ZrSiC2 (P3m1) was studied in PBE (remark: doubtful), where its CBM effective mass equals 0.52 m_e.